{"compound": "Sr2CuPd3P4", "space_group": "P-4m2", "method": "r2SCAN meta-GGA", "mean density of states in a window of roughly ±0.2 eV centred on E_F [states/eV per atom]": 0.372}
{"compound": "Sc2MnNi", "space_group": "P4/mmm", "method": "revTPSS", "mean density of states in a window of roughly ±0.2 eV centred on E_F [states/eV per atom]": 0.977, "⟨v_F⟩ [10⁵ m/s]": 3.299, "spin polarisation of the electronic states near the Fermi level [%]": -26.79, "largest local magnetic moment (spin contribution) [μB]": 3.219}